r²SCAN run on tetragonal VPd₃Cu₂ (No. 123), (1 0 1) facet, 13.2 Å film finished: surface energy = 1.88 J/m²
HSE06 run on orthorhombic Fr₂Se₃ (No. 36), (1 1 0) facet, 13.0 Å film finished: surface energy = 0.10 J/m²
PBEsol run on rhombohedral HfAuN (No. 166), (112̄0) facet, 10.5 Å film finished: surface energy = 1.54 J/m²
PBEsol run on PdNiCu4 (P4/mmm), (110) surface, 9.4 Å film finished: surface energy = 1.93 J/m²